{"formula": "ordered Mg₀.₂₅Cd₀.₅Zn₀.₂₅Te₀.₇₅S₀.₂₅", "sg": "No. 1", "xc": "GLLB-SC", "electron effective mass [electron masses]": 0.15}
{"formula": "ordered In₀.₅Ga₀.₅Se", "sg": "No. 164", "xc": "PBE+D3(BJ)", "electron effective mass [electron masses]": 0.08}
{"formula": "ordered InAl₀.₅Ga₀.₅O₃", "sg": "No. 6", "xc": "DFT (LDA)", "electron effective mass [electron masses]": 0.20}
{"formula": "ordered Mg₀.₅Zn₀.₅F₂", "sg": "No. 113", "xc": "PBEsol+U", "electron effective mass [electron masses]": 0.50}
{"formula": "HfZrS3Se", "sg": "Cm", "xc": "PBE+D3(BJ)", "remark": "doubtful", "electron effective mass [electron masses]": 0.55}
{"formula": "PdPt₃SiSn₃Ti₄", "sg": "No. 160", "xc": "AM05", "electron effective mass [electron masses]": 1.40}
{"formula": "Li3GaAl2O6", "sg": "C2/m", "xc": "DFT (LDA)", "electron effective mass [electron masses]": 0.54}
{"formula": "BiSb₃Se₂Te₄", "sg": "No. 6", "case": "2D form, N = 2 layers", "xc": "PBE+D3(BJ)", "electron effective mass [electron masses]": 0.09}
{"formula": "Ba₂CaO₁₂PbTi₄", "sg": "No. 107", "xc": "DFT-PBEsol", "remark": "doubtful", "electron effective mass [electron masses]": 0.63}
{"formula": "GaScAl2O6", "sg": "P21/c", "xc": "DFT-PBE", "electron effective mass [electron masses]": 0.38}
{"formula": "F₃KRb₂", "sg": "No. 15", "xc": "DFT-PBE", "electron effective mass [electron masses]": 0.49}
{"formula": "O₁₂Si₃TiZr₂", "sg": "No. 3", "xc": "DFT (LDA)", "electron effective mass [electron masses]": 1.90}